* SrRh6Ge3Si [P-6m2], Sb substituting for Si, 1 in 6: HSE06 substitution energy 1.39 eV
* Ca1 La2 Zn1 (110) surface [P4mm], slab thickness = 10.3 Å: HSE06 calculated band gap 0.00 eV
* Al4 Co2 Ir1 [Cmmm]: HSE06 elastic Debye temperature 505.2 K
* rhombohedral perovskite BiAlO3, vanadium on the aluminum site, 25% V doping: B3PW91 net spin moment of the cell 2 μB, largest spin moment on one atom 1.863 μB
* Ge1 Si1 Sn2 [Cm], point defect O_i^0, 24-site supercell, all Δμ = 0 relative to the elemental phases: PBEsol defect formation energy -2.26 eV
* Be2Zr [P6/mmm]: r2SCAN density of states within about 0.2 eV of the Fermi level 0.570 states/eV per atom, mean Fermi velocity 4.636 10⁵ m/s
* Al2 Ca2 Mg1 Tl4 [C2/m]: r2SCAN+rVV10 energy of formation -0.19 eV/atom
* Al1 Au5 Pd6 [Immm], point defect V_Pd^0 (next to 2 Al, 6 Au and 5 Pd), 24-site supercell, all Δμ = 0 relative to the elemental phases: PET-MAD-S 1.6 (machine-learned potential) (remark: doubtful: it relaxed to a cell whose proportions differ from the given one's by over 8%) defect formation energy 1.17 eV
* Al3 Co3 Nb1 Ta1 [P4mm], point defect Ni_Co (next to 4 Al, 4 Co and 4 Ta), substitution level 1/12: PBEsol substitution energy -0.05 eV
* Pt [Fm-3m]: PBEsol bulk modulus 290 GPa; vs measured: bulk modulus = 276.4 GPa (300 K, Vinet fit, shock compression)
* Al2 O1 Zr3 (001) surface [P4132], slab thickness = 3.7 Å: r2SCAN+rVV10 work function 3.43 eV
* fluorite-type PtSn2 [Fm-3m], (311) surface, 5.8 Å film: HSE06 calculated band gap 0.00 eV